First-principles data

With r2SCAN with independent particles and HSE06's gap, at long wavelengths, we obtain for β-trilithium phosphate [Pmn2₁] (gap: HSE06, wavelength: 589, thickness: 500) a static refractive index in the independent-particle approximation of 1.56 and an independent-particle birefringence Δn in the long-wavelength limit of 0.003. As measured, it has a refractive index of 1.567 (lithiophosphate, at 589 nm, greatest principal value).